Computed values

* Ir4B3H [I4/mcm]: GGA-PBEsol volume 10.2 Å3/atom
* Sr16PbSn7O32 [P2/m]: r²SCANh net magnetization 0.00 Bohr magnetons per atom
* Sc3InO6 [R3]: r²SCAN total (electronic + ionic) dielectric constant 17.0
* HgZnAsI [Pmma]: HSE06+D3 theoretical electronic band gap 2.29 eV
* Hf3Ge2Nb2N4 [P-6m2], (0001) slab: r²SCAN work function Φ 5.74 eV
* Cs3RbTlAl3S8 [Cc]: r²SCAN theoretical electronic band gap 2.11 eV
* YScRu2 [Fm-3m], (311) slab: r²SCAN (remark: on (311), C next to Ru and Y, H to Ru) r2SCAN CH4(g) dissociative chemisorption barrier 0.11 eV, ΔE‡_diss(CH4*, r²SCAN) 0.29 eV, transition-state (TS) energy for CH4 splitting at the r2SCAN level 0.11 eV
* Na3Ag3As2 [R-3m]: HSE theoretical smallest direct gap 1.05 eV, bandgap calculated with spin–orbit coupling (SOC) 0.72 eV, ρ_calc 4.73 g/cm3, E_compound − E_competing phases 5 meV atom⁻¹
* CuTe [P3m1]: r²SCAN+D4 modulus of rigidity 14 GPa, elastic modulus 38 GPa
* Ca2PbSnSe4 [Imm2]: HSE theoretical smallest direct gap 0.78 eV, bandgap calculated with spin–orbit coupling (SOC) 0.27 eV
* Mg2Si5N8 [Cc]: HSE ΔH_f -1.17 eV/atom
* Sc4NiSb4 [P-43m]: r²SCAN volume 23.5 Å3/atom
* Rb17Na6InAl8F48 [Immm]: r²SCAN ΔH_f -3.40 eV/atom
* Ba2Ga [Pnma], (011) slab: r²SCAN+rVV10 work function Φ 2.21 eV
* BaCaScGaSnO3 [P4/nmm]: r²SCAN ΔH_f -2.43 eV/atom
* Sc2HfO5 [P-1], (211) slab, against: GaAs: band alignment (HSE06, as a correction to r²SCAN) limiting band-offset barrier for carriers from GaAs at the most stable face (HSE06) 2.19 eV
* BaCa2O3 [P-3m1]: r²SCAN modulus of rigidity 58 GPa, elastic modulus 146 GPa
* K2BiInS4 [P2/c], start: r²SCAN: G₀W₀@r²SCAN G0W0-corrected r2SCAN minimum direct band gap 3.31 eV, E_g,dir − E_g (G0W0 on r2SCAN) 0.31 eV
* TaNb [P4/nmm], (114) slab: r²SCAN work function Φ 3.89 eV
* SrCaLaCu2ZnSi3 [Ama2], (110) slab: r²SCAN surface energy γ 1.00 J/m2
* HfSnO4 [Cmmm], (010) surface: r²SCAN ionization potential (IP) 7.65 eV
* FeAlSi [I4mm]: r²SCAN (remark: the magnetic order is undecided) largest site-resolved magnetic moment 1.31 μB, magnetization 0.00 T, absolute spin polarisation at the Fermi level 0.00 %, ferromagnetic stabilization energy relative to the lowest competing magnetic order -4 meV per magnetic atom
* eta carbide (Fe2C), (110) slab: r²SCAN work function Φ 4.15 eV
* Zr4As3 [I-43d]: r²SCAN volume 19.4 Å3/atom
* MgHfGe3O9 [R-3]: DD-r²SCANH with spin-orbit coupling theoretical electronic band gap 7.15 eV
* Mn3(PO4)2 [P21/c]: r²SCAN+U ρ_calc 3.75 g/cm3, E_compound − E_competing phases -24 meV atom⁻¹; vs experiment: Mn3(PO4)2 (phase not stated): density = 3.798 g/cm³ (X-ray cell)
* MgHg4TeSe4 [I-4]: r²SCAN+rVV10 ΔH_f -0.44 eV/atom
* ScRu2Sb [Fm-3m], (210) slab: r²SCAN+rVV10 work function Φ 3.82 eV
* NaGaSnP2 [R3m]: HSE theoretical electronic band gap 1.15 eV
* SrIn2O4 [Pnma]: HSE theoretical smallest direct gap 3.52 eV; vs experiment: band gap = 3.6 eV (tunnel structure)
* Li2FeAlO4 [C2221]: r²SCANh volume 10.9 Å3/atom
* CaSnSe2 [Imma], start: r²SCAN: GW (G₀W₀@r²SCAN) theoretical electronic band gap 0.75 eV